With PBEsol on HSE06 geometries, we obtain for substitutional potassium on the gallium site in wurtzite gallium mononitride (charge -1, spin 1/2, about Cs symmetry, nucleus: Ga with 4 N at 1.94 to 1.98 Å, 4.95 Å from the atom with the most spin) (remark: the isotropic part lacks core polarization) an isotropic ⁶⁹Ga hyperfine coupling a of -5.48 MHz and an axial ⁶⁹Ga hyperfine coupling b (A∥ = a + 2b) of -0.10 MHz.